Calculated properties

DFT-HSE06 predicts that interstitial H near the Ge(001)/GeO2 interface (depth of 0.3 Å in amorphous GeO2 from interface 2, 1 O neighbor(s) in charge state +1, 1 O neighbor(s) in charge state -1) (remark: one site in one model; one charge is only metastable; the H stays a proton, with its electrons on the stack's own atoms; this method missed its lab check; includes rebonding) has a charge transition level above the Ge VBM for 0 → +1, at the fixed geometry of the initial charge state of -0.06 eV, an E_rel (q: 0 → +1, after the vertical transition) of 0.92 eV and an offset ΔQ of the potential energy minima in the configuration coordinate diagram, +1/0 of 8.9 amu^½ Å.